DFT results

amorphous GeSe, reaction Ge-Se + HF → Ge-F + H-Se of one molecule with one Ge-Se bond, at one 2.4 Å bond picked as typical, with the attacked Ge bonded to 2 Se and 2 Ge, and the leaving Se to 2 Ge at an angle of 96° to the bond
functional: r2SCAN on r2SCAN+rVV10 geometries
remark: not checked against measurements; a learned potential made the glass
energy of the molecule beside the bond before it reacts (relative to the free gas and the empty glass): -0.24 eV

La2Si2O7 with an amorphous structure, reaction Si-O + CH3OH → Si-OCH3 + H-O of one molecule with one Si-O bond, at one 1.63 Å bond picked for a low transition state and for a low product, with the attacked Si bonded to 4 O, and the leaving O to 1 Si and 2 La at angles of 100° and 130° to the bond
functional: r2SCAN on r2SCAN+rVV10 geometries
remark: not checked against measurements; a learned potential made the glass; other bonds change too; the search is unsure in glasses with a metal; includes a lasting rearrangement of the glass
energy of the molecule beside the bond before it reacts (relative to the free gas and the empty glass): 0.24 eV

MgSiO3 with an amorphous structure, reaction Si-O + H2 → Si-H + H-O of one molecule with one Si-O bond, at one 1.73 Å bond picked as typical, with the attacked Si bonded to 4 O, and the leaving O to 2 Si and 1 Mg at angles of 94° and 158° to the bond
functional: PBE0-D3(BJ) on r2SCAN+rVV10 geometries
remark: not checked against measurements; a learned potential made the glass; the search is unsure in glasses with a metal
energy of the molecule beside the bond before it reacts (relative to the free gas and the empty glass): 0.94 eV

Y2O3 with an amorphous structure, reaction Y-O + H2 → Y-H + H-O of one molecule with one Y-O bond, at one 2.32 Å bond picked for a low transition state, with the attacked Y bonded to 6 O, and the leaving O to 3 Y at angles of 96° and 131° to the bond
functional: r2SCAN on r2SCAN+rVV10 geometries
remark: not checked against measurements; a learned potential made the glass; other bonds change too; the search is unsure in glasses with a metal
energy of the molecule beside the bond before it reacts (relative to the free gas and the empty glass): 0.28 eV

Zn2SiO4 with an amorphous structure, reaction Si-O + NH3 → Si-NH2 + H-O of one molecule with one Si-O bond, at one 1.61 Å bond picked as typical, with the attacked Si bonded to 4 O, and the leaving O to 1 Si and 2 Zn at angles of 108° and 143° to the bond
functional: r2SCAN+rVV10
remark: not checked against measurements; a learned potential made the glass; other bonds change too; the search is unsure in glasses with a metal
energy of the molecule beside the bond before it reacts (relative to the free gas and the empty glass): 0.11 eV

amorphous silicon nitride with excess silicon and 13 at.% incorporated H (SiN:H, simulated as Si52N56H16), reaction Si-H + NH3 → Si-NH2 + H2 of one molecule with one Si-H bond, at one 1.48 Å bond picked for a low transition state, with the attacked Si bonded to 1 H and 3 N, and the leaving H to 1 Si
functional: rev-vdW-DF2 on r2SCAN+rVV10 geometries
remark: not checked against measurements; the glass is a bond-switching model; other bonds change too
energy of the molecule beside the bond before it reacts (relative to the free gas and the empty glass): -0.54 eV

SiOCN glass (H atomic fraction 11%, model stoichiometry Si40O40N18C10H14), reaction Si-C + HBr → Si-Br + H-C of one molecule with one Si-C bond, at one 1.84 Å bond picked as typical, with the attacked Si bonded to 1 O and 3 C, and the leaving C to 2 H and 2 Si at angles of 105°, 109° and 114° to the bond
functional: r2SCAN+rVV10
remark: not checked against measurements; the glass is a bond-switching model
energy of the molecule beside the bond before it reacts (relative to the free gas and the empty glass): -0.60 eV

Si32C16O48H32 model of organosilicate glass (SiCOH) in which one bridge in four is CH2, reaction Si-C + CH3OH → Si-OCH3 + H-C of one molecule with one Si-C bond, at one 1.86 Å bond picked for a low transition state, with the attacked Si bonded to 3 O and 1 C, and the leaving C to 2 H and 2 Si at angles of 110°, 110° and 112° to the bond
functional: rev-vdW-DF2 on r2SCAN+rVV10 geometries
remark: not checked against measurements; the glass is a bond-switching model
energy of the molecule beside the bond before it reacts (relative to the free gas and the empty glass): -0.39 eV